Simulation summary

| formula | method | average electron effective mass [m₀] |
|---|---|---|
| spinel CdAl2O4 | LDA | 0.29 |